PdNi₄Cu₄ [I4/mmm], (110) surface, film 10.7 angstroms in thickness by r2SCAN+rVV10 => magnetization M 0.32 Bohr magnetons per atom
Ta₂Co₆B [Fm3̄m] by GGA-PBEsol => magnetization M 0.08 Bohr magnetons per atom
Sc₂V₂O₇ [C2/m], (010) surface, film 13.3 angstroms in thickness by GGA-PBEsol => magnetization M 0.18 Bohr magnetons per atom
CoPd4Ni4 [I4/mmm] by LDA (VWN) => magnetization M 0.66 Bohr magnetons per atom
LaCoNiAs₂ [I4̄m2], (100) surface, film 8.1 angstroms in thickness by HSE => magnetization M 0.32 Bohr magnetons per atom
HfCrSi [Pnma], (010) surface, film 5.1 angstroms in thickness by r²SCAN (remark: doubtful) => magnetization M 0.60 Bohr magnetons per atom
Co₃Si [I4/mmm], (100) surface, film 7.1 angstroms in thickness by r²SCAN => magnetization M 1.14 Bohr magnetons per atom
Ru₂CoNi [R3̄m], (112̄0) surface, film 7.8 angstroms in thickness by HSE => magnetization M 1.40 Bohr magnetons per atom
MnFe₂Pt [I4/mmm], (100) surface, film 5.4 angstroms in thickness by HSE12s (remark: not the ground state) => magnetization M 2.84 Bohr magnetons per atom
U₂N₂Te [I4/mmm] by PBEsol+D3(BJ)-ATM => magnetization M 0.79 Bohr magnetons per atom
Cs₂LiCrBr₆ [P3̄m1], (101̄0) surface, film 12.9 angstroms in thickness by GGA-PBEsol => magnetization M 0.30 Bohr magnetons per atom
CrIr₅ [P6̄2m], (101̄0) surface, film 4.1 angstroms in thickness by GGA-PBEsol => magnetization M 0.36 Bohr magnetons per atom
Mn2Rh3Ge [Cmmm], (010) surface, 6.4 Å film by r²SCAN => magnetization M 1.58 Bohr magnetons per atom
FePt₂Ni₆ [C2/m], (001) surface, film 14.4 angstroms in thickness by HSE => magnetization M 1.02 Bohr magnetons per atom
Y₂RuFe₃ [P6₃/mmc], (101̄0) surface, film 13.1 angstroms in thickness by GGA-PBEsol => magnetization M 0.88 Bohr magnetons per atom
WCo₂Ni [I4̄m2], (100) surface, film 7.1 angstroms in thickness by GGA-PBEsol => magnetization M 0.35 Bohr magnetons per atom
Cr₅NiS₈ [P1̄], (100) surface, film 10.1 angstroms in thickness by HSE (remark: not the ground state) => magnetization M 0.86 Bohr magnetons per atom
GdMn₂Si₂ [I4/mmm] by optPBE-vdW => magnetization M 2.06 Bohr magnetons per atom [experimental value: saturation moment per atom 0.874 μB (ThCr2Si2 type, powder, 4.2 K, at 20 kOe, Faraday method)]
FeCo4Ge [C2/m] by HISS => magnetization M 1.72 Bohr magnetons per atom
CeRh2Ge2 [I4/mmm], (100) surface, 4.1 Å film by HSE (remark: doubtful) => magnetization M 0.19 Bohr magnetons per atom
BaGdO2 [R-3m], (11-20) surface, 5.3 Å film by PBEsol+SOC => magnetization M 1.87 Bohr magnetons per atom
Pt5Ni4 [I4/mmm], (110) surface, 22.7 Å film by GGA-PBEsol => magnetization M 0.49 Bohr magnetons per atom
Ru₂CoNi₃ [P3m1], (112̄0) surface, film 7.8 angstroms in thickness by HSE (remark: doubtful: the cells may be in different spin or electronic states, so their differences needn't come from the stated change) => magnetization M 0.99 Bohr magnetons per atom
Ba2RuO2Se2 [C2/m], (010) surface, 6.0 Å film by r2SCAN+D3(BJ)-ATM => magnetization M 0.19 Bohr magnetons per atom
AgCuF₆ [R3̄], (112̄0) surface, film 10.5 angstroms in thickness by HISS => magnetization M 0.00 Bohr magnetons per atom
MnGaAl2 [I4/mmm], (100) surface, 7.5 Å film by r²SCAN => magnetization M 0.80 Bohr magnetons per atom
Ag₂CrGaF₈ [Cmmm] by r²SCAN => magnetization M 0.25 Bohr magnetons per atom
NiAu [P4/nmm] by GGA-PBEsol => magnetization M 0.22 Bohr magnetons per atom
Sr2NiO3Cl [P4/nmm] by LDA => magnetization M 0.12 Bohr magnetons per atom
PtFeO₂ [R3̄m], (112̄0) surface, film 4.2 angstroms in thickness by GGA-PBEsol => magnetization M 0.68 Bohr magnetons per atom
Hf₂Ti₂VSe₁₀ [C2/m] by GGA-PBEsol => magnetization M 0.09 Bohr magnetons per atom
PuSb₂ [Cmce] by HSEsol => magnetization M 1.66 Bohr magnetons per atom